Simulation summary

| Compound | Symmetry | System | Method | Remark | κL (300 K, defect mass perturbation only) [W/(m·K)] |
|---|---|---|---|---|---|
| 3C-SiC | F-43m | In on Si's site, charge -1, no free-carrier scattering, 1e20 defects/cm³ | HSE06 (partly with r2SCAN force constants) + T-matrix and Boltzmann transport | the same calculation in r2SCAN missed its lab check on dopants that give free carriers; may not be converged in the phonon mesh; from a small supercell, whose images affect the defect strongly | 218 |